DFT results

| crystal | system | functional | remark | isotropic part of the ¹¹⁵In hyperfine interaction [MHz] | axial hyperfine parameter b for indium-115 (with A∥ = a + 2b) [MHz] |
|---|---|---|---|---|---|
| bixbyite indium oxide | Hf_{In}-F_{i} associate, charge +1, spin 1/2, on the In site with 6 O at a mean 2.19 Å, about C1 symmetry, nucleus: In with 6 O at 2.09 to 2.23 Å, 2.13 Å from the atom with the most spin | r2SCAN on HSE06 geometries | a lower, rearranged state exists; the isotropic part lacks core polarization | -91.7 | -2.53 |